transition-state theory on PBEsol run on a single Mn adatom at a B step (with a triangular microfacet) of Pd(111) (remark: the same calculation in r2SCAN+rVV10 missed its lab check on barriers) finished: jump rate per path parallel to the step at its foot, 25 °C = 6.8e+06 s⁻¹, jump rate per path parallel to the step at its foot, 100 °C = 8.8e+07 s⁻¹, jump rate per path parallel to the step at its foot, 250 °C = 1.6e+09 s⁻¹, jump rate per path parallel to the step at its foot, 400 °C = 8.2e+09 s⁻¹